DFT results

[r2SCAN+rVV10] amorphous SiO2 with 4.1 OH per nm², band of the antisymmetric deformation of CH3 bonded to N (mixed with the antisymmetric deformation of CH3 bonded to C; scissor of CH2 bonded to C and N; 5 modes per cell) at the reacting site before the step O-H* + (O)2Hf(NEtMe)2* → (O)3Hf(NEtMe)* + HNEtMe (earlier: Hf(NEtMe)4 binds at O-H and loses NEtMe as HNEtMe, then the grafted group loses NEtMe as HNEtMe to another O-H), 1.5 nm² cell (remark: one small patch, and a learned potential made the glass): portion of the band attributable to the stated motion = 61 %